First-principles data

r2SCAN gives alpha-Si3N4 in #159 a Fröhlich α for holes of 2.3 and a Frohlich parameter (electron) of 1.1.